Calculated properties

According to DFT-LDA, ordered Na1.75Li0.25S in #215 has an effective mass of electrons of 0.29 m_e.